First-principles data

Formula; System; Functional; Remark; Result
W(CO)6/β-Si3N4(0001) with 6.0 F nm⁻² and 6.0 NH nm⁻²; coverage 0.67 per nm², intact; r2SCAN+rVV10; -; closest H···O hydrogen-bonding contact, surface N-H as donor 2.29 angstrom
HBr adsorbed on chlorinated monoclinic HfO2(-111), with 2.3 terminal Cl and 6.9 bridging Cl per nm²; coverage 0.76 per nm², intact; r2SCAN+rVV10; -; "shortest H···Cl hydrogen-bond distance (adsorbate Br-H donor) 2.28 angstrom; largest change in Br–H bond distance upon adsorption 0.020 angstrom"
RuCpEt(CO)2 adsorbed on TiN(111), with a full layer of O in the places of the next N, and H on one O in three; coverage 1.08 per nm², intact; r2SCAN+rVV10; an idealized termination; "d_min(H···O) for O-H···O hydrogen bonds donated by the surface 2.19 angstrom; largest change in Ru–C bond distance upon adsorption 0.019 angstrom"
HF adsorbate on hydroxylated α-phase Al2O3(0001) with surface densities of 5.1 nm⁻² terminal OH and 5.1 nm⁻² bridging OH; coverage 0.73 per nm², intact; r2SCAN+rVV10; at best metastable, as a reacted form is lower in r2SCAN+rVV10; "shortest H···O hydrogen-bond distance (adsorbate F-H donor) 1.41 angstrom; largest change in F–H bond distance upon adsorption 0.088 angstrom"
BuPO3H2 adsorbed on 4H-SiC(0001), with one OH on each top Si atom; coverage 0.56 per nm², intact; r2SCAN+rVV10; an idealized termination; "d_min(H···O) for O-H···O hydrogen bonds donated by the surface 1.64 angstrom; largest change in P–O bond distance upon adsorption -0.030 angstrom; largest change in O–H bond distance upon adsorption 0.027 angstrom"
N2H4 on the OH/H-terminated Si0.5Ge0.5(100) surface (OH on each dimer's Si, H on its Ge, on alternate sides of the row); coverage 0.82 per nm², intact; r2SCAN+rVV10; one random arrangement of the alloy; "closest H···N hydrogen-bonding contact, surface O-H as donor 1.65 angstrom; largest change in N–H bond distance upon adsorption 0.006 angstrom; largest Δd(N-N) on adsorption 0.001 angstrom"
Si(OMe)4 adsorbed on α-cristobalite SiO2(101) with 4.9 single silanols per nm²; coverage 0.61 per nm², intact; r2SCAN+rVV10; -; "d_min(H···O) for O-H···O hydrogen bonds donated by the surface 1.75 angstrom; largest change in Si–O bond distance upon adsorption -0.021 angstrom; largest change in C–O bond distance upon adsorption 0.018 angstrom"
EtOH adsorbed on hydroxylated wurtzite ZnO(10-10), with 3.0 terminal OH, 3.0 bridging OH and 3.0 H2O per nm²; coverage 0.75 per nm², intact; r2SCAN+rVV10; -; "H-bond distance (shortest), adsorbate O-H donor, H···O acceptor 1.59 angstrom; largest change in O–H bond distance upon adsorption 0.050 angstrom"